| Crystal | Symmetry | Case | Theory | Result |
|---|---|---|---|---|
| MoP2 | Cmc21 | (010) surface, 22.5 Å film | DFT (PBEsol) | density of states within about 0.2 eV of the Fermi level 0.222 states/eV per atom |
| AlGa2N3 | Cm, monoclinic | Cu_i^{0} center, 36-atom supercell, referenced to the pure elements | r2SCAN meta-GGA | formation energy 6.6 eV |
| gold(I) bromide (AuBr) | Fddd, orthorhombic | Te_Br center, doped at 1 in 16, biaxially strained by +2% in the (110) plane | DFT (PBE) | lattice constant a 9.254 Å; lattice constant b 10.14 Å; lattice constant c 11.09 Å; mean distance from the doped site to its 2 nearest neighbours 2.535 Å; change in volume per atom 0.394 % |
| CoReB | - | slab cut parallel to the (100) plane, t ≈ 8 Å, outermost Co atoms replaced with Au | r2SCAN meta-GGA | density of states within about 0.2 eV of the Fermi level 0.612 states/eV per atom |